DFT results

WTiS2Se2 (space group No. 160)
functional: rVV10
theoretical band gap: 0.00 eV

TaW2MoP4 (space group No. 156)
functional: HSE06
energy of formation: -0.67 eV per atom

Ni5Al (space group Cmmm)
functional: HSE06
net moment: 0.55 μB per atom

Sn3Ge8Pb (space group No. 156), biaxially strained by -1.5% in the (11-20) plane
functional: GFN1-xTB (tight binding)
lowest optical phonon at the zone centre (negative if imaginary): 21.50 cm⁻¹

Ca3Al2As4 (space group C2/c)
functional: LDA
remark: doubtful: it includes the strain energy of another functional's geometry
energy of formation: -0.99 eV per atom

MgHgTe2 (space group No. 115), biaxially strained by +0.5% in the (001) plane
functional: HSE06
remark: without LO-TO splitting
top optical phonon: 248 cm⁻¹

SnHg4Se4Te (space group No. 160)
functional: rVV10
energy of formation: -0.13 eV per atom

Na2PbI4 (space group No. 65), biaxially strained by +2.4% in the (001) plane
functional: DD-RSH-CAM
theoretical band gap: 4.59 eV

Rb2AuH5 (space group I4mm)
functional: PBEsol+D3
remark: doubtful
hole mass (harmonic mean over directions): 2.492 m_e

CsRbGe2F6 (space group No. 6)
functional: HSE06
remark: without LO-TO splitting
top optical phonon: 563 cm⁻¹

MgCdSSe (space group No. 160)
functional: r2SCAN
lowest optical phonon at the zone centre (negative if imaginary): 57.63 cm⁻¹
mean lattice thermal conductivity at 300 K: 9.646 W/(m K)
lattice thermal conductivity across the c axis at 300 K: 10.73 W/(m K)
lattice thermal conductivity along the c axis at 300 K: 7.478 W/(m K)
mean lattice thermal conductivity at 300 K with a single isotope of each element: 9.997 W/(m K)

Ba3SrBr4I4 (space group I4mm)
functional: PET-OMat-S (machine-learned potential)
energy of formation: -2.12 eV per atom

CsLaS2 (space group No. 194)
functional: r2SCAN
mean electron mass: 0.63 electron masses

CrVO4-type indium phosphate (space group No. 63)
functional: QSGW
theoretical smallest direct gap: 6.973 eV

yttrium oxytelluride (space group No. 139)
functional: PET-OMAD-S (machine-learned potential)
remark: without LO-TO splitting
top optical phonon: 495 cm⁻¹

Mo3Ir (space group Pm-3n), -1% uniaxial strain along [111]
functional: r2SCAN
density of states within about 0.2 eV of the Fermi level: 1.035 states/eV per atom
energy relative to the unstrained cell: 1.295 meV/atom
uniaxial stress, positive in tension: -2.682 GPa